Formula & Symmetry & System & Theory & Remark & Result \\
\hline
Al3IrCo2 & P-3m1, trigonal & - & PBEsol & doubtful & N(E) within ~0.4 eV of E_F 0.385 states/eV per atom \\
nickel(II) aluminate (NiAl2O4) & Fddd, orthorhombic & neutral Ni on the Al site, calculated in a cell of 28 atoms & PBEsol & doubtful & N(E) within ~0.4 eV of E_F 0.411 states/eV per atom; degree of spin polarisation around E_F -99.20 %; net μ_spin per cell 7 Bohr magnetons; largest atomic spin magnetic moment 1.485 Bohr magnetons \\
Ni2PAs & P3m1 & - & PBEsol & - & N(E) within ~0.4 eV of E_F 0.538 states/eV per atom \\
NbTa2HfC4 & Cmmm, orthorhombic & neutral Hf vacancy defect, calculated in a cell of 32 atoms & revPBE & - & N(E) within ~0.4 eV of E_F 0.272 states/eV per atom \\
TiWBSe & P-6m2 & - & PBEsol & - & N(E) within ~0.4 eV of E_F 0.433 states/eV per atom \\
germanium carbide (GeC) & C2, monoclinic & Al incorporated on the Ge sublattice (site 1 of 3), substituted fraction x = 1/15 & GFN1-xTB (tight binding) & - & N(E) within ~0.4 eV of E_F 0.293 states/eV per atom \\
ordered Hf0.5Ti0.5Si0.5Ge0.5 & Pmmm, orthorhombic & - & PBEsol & - & N(E) within ~0.4 eV of E_F 0.590 states/eV per atom \\
SbAs4 & C2/m, monoclinic & neutral As on the Sb site, calculated in a cell of 30 atoms & PBE & - & N(E) within ~0.4 eV of E_F 0.151 states/eV per atom \\
VTaC & P3m1, trigonal & neutral Ta on the vanadium site, calculated in a cell of 27 atoms & LDA & - & N(E) within ~0.4 eV of E_F 0.507 states/eV per atom \\
AlW2N & P6_3/mmc, hexagonal & neutral Al vacancy defect, calculated in a cell of 32 atoms & r2SCAN & - & N(E) within ~0.4 eV of E_F 0.480 states/eV per atom \\
ordered Hf0.5Ti0.5MoSi2 & Pm, monoclinic & neutral Hf on the Ti site, calculated in a cell of 32 atoms & vdW-DF-cx & doubtful: the cells may differ in a second way, such as a distortion that only some of them made, so their differences needn't come from the stated change & N(E) within ~0.4 eV of E_F 0.563 states/eV per atom \\
Hf3Nb2C5 & R-3m & Sc substituting for Hf (site 1 of 2), 11.1% Sc & optB88-vdW & - & N(E) within ~0.4 eV of E_F 0.280 states/eV per atom \\